Calculated properties

La8Ga2Bi (C2/m); DFT (r2SCAN); N(EF): 0.97 per eV per atom
Mg2FePd9 (P4/mmm); DFT (r2SCAN); mean Bader basin volume V_Bader of Mg: 5.4 Å3; mean Bader basin volume V_Bader of Fe: 10.7 Å3; mean Bader basin volume V_Bader of Pd: 17.5 Å3
YRu3Si2 (P6/mmm); DFT (r2SCAN); ε″ (interband, 0.5 eV): 59; ε″ (interband, 0.75 eV): 47; ε″ (interband, 1 eV): 43; ε″ (interband, 1.25 eV): 28; ε″ (interband, 1.5 eV): 18; ε″ (interband, 2 eV): 9.4
PdF2 (palladium(II) fluoride) (P2_1/c); r²SCAN with spin–orbit coupling; valence-band spin splitting: 0.00 meV; valence-band spin-splitting coefficient α: 0.00 eV Å; spin-splitting energy ΔE (CB): 0.00 meV; spin-splitting coefficient αCB: 0.00 eV Å
YScZn (Pnma); DFT (r2SCAN); ε″ (interband, 0.5 eV): 54; ε″ (interband, 0.75 eV): 49; ε″ (interband, 1 eV): 40; ε″ (interband, 1.25 eV): 30; ε″ (interband, 1.5 eV): 23; ε″ (interband, 2 eV): 16
Ba2Au3InGe4 (P-4m2); DFT (r2SCAN); L* value: 77; CIELAB a*: -1; color parameter b*: 3; C*: 3
La6As2P3Se (C2/m); r²SCAN+rVV10; spectral width of the hyperbolic regime: 0.00 eV; mean ε2 over 800–2500 nm (interband only, no Drude term): 1.1
Zr5Mn4Rh (P4/mmm); DFT (r2SCAN); mean Bader basin volume V_Bader of Zr: 16.7 Å3; mean Bader basin volume V_Bader of Mn: 20.2 Å3; mean Bader basin volume V_Bader of Rh: 22.1 Å3
RbTlPuF6 (P-31c); r²SCAN+U; mean Bader basin volume V_Bader of Rb: 28.1 Å3; mean Bader basin volume V_Bader of Tl: 33.5 Å3; mean Bader basin volume V_Bader of Pu: 16.7 Å3; mean Bader basin volume V_Bader of F: 18.1 Å3
CrTeI (P3m1); r²SCAN+rVV10; absolute value of the spin moment μS at the Cr site (SOC included): 3.20 μ_B; absolute value of the spin moment μS at the Te site (SOC included): 0.23 μ_B; total spin moment (SOC included): 3.01 μB per formula unit
CaLa5Mg4 (P4/mmm); DFT (r2SCAN); plasma frequency: 2.29 eV; Fermi velocity vF (rms): 2.85 ×10⁵ m/s; interconnect figure of merit ρλ: 31.2 ×10⁻¹⁶ Ω m²; ωp,min: 0.60 eV; maximum plasma frequency: 2.77 eV; ρλ product along the best axis: 21.7 ×10⁻¹⁶ Ω m²
C9H14N4O (P-1); r²SCAN+rVV10; pressure coefficient of the band gap dE_g/dP: -90.3 meV/GPa; theoretical slope of Eg versus the natural logarithm of volume: 1.15 eV; theoretical dE_g^dir/d ln V: 1.14 eV; bulk modulus: 12.8 GPa
Zr3Pd5 (P4/mmm); DFT (r2SCAN); theoretical E_gap: 0.00 eV
Ni2MnIn (I4/mmm); DFT (r2SCAN); spectral width of the hyperbolic regime: 0.00 eV; mean ε2 over 800–2500 nm (interband only, no Drude term): 10
Cr3Fe4 (I4/mmm); DFT (r2SCAN); mean Bader basin volume V_Bader of Cr: 11.8 Å3; mean Bader basin volume V_Bader of Fe: 12.5 Å3
Ba2SrCaPd (P4/mmm); DFT (r2SCAN); small-sphere absorption in water over the 400–700 nm range: 43 μm²/μm³; small-sphere absorption in water over the 700–1350 nm range: 8.6 μm²/μm³